First-principles data

* V_O–N complex near the a-HfO2/1L-WS2 interface, 1.1 Å from interface 1 on the amorphous HfO2 side: TASK (remark: one site in one model; a metastable level in HSE06; the defect moves or rebonds away from this site; the same calculation in HSE06 missed its lab check) Et − EV (+3/+2, ML WS2) 0.07 eV